Calculated properties

| Crystal | Symmetry | System | Functional | Remark | Result |
|---|---|---|---|---|---|
| gaseous Al(nBu)Cl2 | - | name: butyldichloroaluminium | binary-encounter-Bethe (BEB) theory on G0W0 levels//ωB97X-D3(BJ) | not checked against measurements | total electron-impact ionization cross section at 100 eV 20.2 Å²; total electron-impact ionization cross section at 200 eV 15.6 Å²; total electron-impact ionization cross section at 500 eV 8.93 Å²; total electron-impact ionization cross section at 1000 eV 5.36 Å² |
| pristine molybdenum (110) substrate | - | surface Mo atom (bonded to 10 Mo, and to N of the adsorbate; 0.2 Å above the adsorbate-free surface's top heavy atom; one of 3 alike) beside intact adsorbed Hf(NEt2)4, surface coverage 0.65 nm⁻² | r2SCAN on r2SCAN+rVV10 geometries | - | Bader atomic charge q(Mo) in the electronic ground state 0.11 e; net Bader charge of the core-ionized molybdenum atom, core-hole charge included -0.34 e |
| Ga vacancy near the pseudomorphic Al0.5Ga0.5N/GaN(0001) interface | - | Al0.5Ga0.5N side, 4.1 Å from interface 1, adjacent GaN (0001) with Ga polarity, 4 N bonded site | HSE06 | one site in one model; the defect moves or rebonds away from this site | total spin magnetic moment (q = +4) 1 μB; minimum nitrogen–nitrogen separation across the vacancy in the +4 charge state 1.26 Å; highest Hirshfeld atomic spin density, on N, q = +4 0.74 μB |
| HfZrO4 | Pc | interstitial N, net spin 1 μB at charge -2 and 0 μB at charge -3 | r2SCAN | one charge is never the lowest (negative U); the same atoms are lower as another defect; such values missed their lab check | relaxation energy in charge state -2, from the equilibrium geometry of charge state -3 1.33 eV; HR factor, q = -2, starting at the q = -3 geometry 40; effective phonon energy at charge -2, -2/-3 configuration coordinate 29 meV; relaxation energy in charge state -3, from the equilibrium geometry of charge state -2 1.54 eV; HR factor, q = -3, starting at the q = -2 geometry 42; effective phonon energy at charge -3, -2/-3 configuration coordinate 32 meV |
| ZnEt2 adsorbed on bare 4H-SiC(11-20) | - | coverage 0.93 per nm², intact | RPBE-D3//r2SCAN+rVV10 | the same calculation in r2SCAN+rVV10 missed its lab check; at best metastable, as a reacted form is lower in r2SCAN+rVV10 | E_ads (negative for stable adsorption) -2.45 eV |
| pristine GaAs(110) | - | surface As atom (bonded to H and 3 Ga; 0.6 Å below the adsorbate-free surface's top heavy atom) beside the adsorbed product of the step N2H4 → NHNH2* + H* (N2H4 dissociates at a bond to H), surface coverage 0.74 nm⁻² | r2SCAN+rVV10 | the product may have lower forms | As–H bond length 1.51 Å; shortest As–Ga bond length 2.37 Å; longest As-Ga bond distance 2.43 Å |
| tetragonal SrTiO3 | I4/mcm | Tc on Ti's site, charge 0, spin 3/2, about C1 symmetry, nucleus: O with 1 Tc at 1.97 Å, 1 Ti at 1.99 Å and 3 Sr at 2.65 to 2.77 Å, 1.97 Å from the atom with the most spin | PBEsol on HSE06 geometries | some of the distortion may be the host's own | ¹⁷O hyperfine coupling (Axx + Ayy + Azz)/3 0.46 MHz; anisotropic part b of the ¹⁷O hyperfine interaction (A∥ = a_iso + 2b) 2.95 MHz; eQV_zz/h at the ¹⁷O nucleus -2.46 MHz; N↑ − N↓ in the atom's Voronoi cell 0.125 electrons |
| (110) surface of germanium with every outermost atom terminated by a single hydrogen atom | - | etch step (*Ge)(*GeH)2Ge(NH2) + HCl(g) → (*Ge)(*GeH)GeCl(NH2) + *GeH2 (HCl breaking the Ge-Ge chain bond), simulation box with 1.36 nm² in-plane area | HSE06-D3(BJ)//r2SCAN+rVV10 | its k-points omit Γ, so the gap may be too wide | computed thin-slab bandgap (before the etch step, surface states included) 2.47 eV; E_HOMO − E_vac of the slab before reaction -5.24 eV; vacuum-referenced lowest unoccupied eigenvalue of the slab prior to the step -2.77 eV; computed thin-slab bandgap (transition state, surface states included) 2.20 eV; computed band gap of the thin slab with adsorbed products, including surface states 2.29 eV |
| reaction Cu(hfac)(cod)(g) + 8/3 NH3(g) → Cu(s) + cod(g) + 3/2 C2H2(g) + 2 CO(g) + 4/3 N2(g) + 6 HF(g) | - | cod: 1,5-cyclooctadiene, hfac: hexafluoroacetylacetonate | rev-vdW-DF2 | this method missed its lab check, putting depositions too far uphill | E_elec(products) − E_elec(reactants) 4.74 eV; ΔG at 200 °C with each gas at 1 bar -1.98 eV; ΔG at 300 °C with each gas at 1 bar -3.24 eV; ΔG at 400 °C with each gas at 1 bar -4.50 eV |
| H-covered Ge(001)-2×1 | - | reaction CH3(g) + H* → CH4(g) (abstraction by a radical) at a surface Sn atom next to Ge, 2.56 nm² cell | rev-vdW-DF2//r2SCAN+rVV10 | not checked against measurements; an electron probably moves on adsorption; the surface has already gained unpaired spins | E_ads before reaction (negative = bound) -0.81 eV |
| amorphous In-Ga-Zn oxide (In:Ga:Zn = 1:3:6) | - | O atom (bonded to 1 Ga and 2 Zn; 3.84 Å from the defect) at interstitial H (charge +1; as a hydroxyl; nearest metals Zn at 2.3 Å, Zn at 2.4 Å, Zn at 2.5 Å, Ga at 2.8 Å and Zn at 2.8 Å) | r2SCAN | such values missed their lab check; a learned potential made the glass | ¹⁷O C_Q -4.50 MHz; electric-field-gradient (EFG) asymmetry η 0.88 |
| V_Si near the interface of SiO2 on the 4H polytype of SiC, (1-100) face | - | 4H-SiC side of interface 2, depth 2.1 Å, site with 4 C neighbors | HSE06 | one site in one model; this method missed its lab check | isotropic C-13 hyperfine coupling of the atom with the largest spin density, charge state -2 71.7 MHz |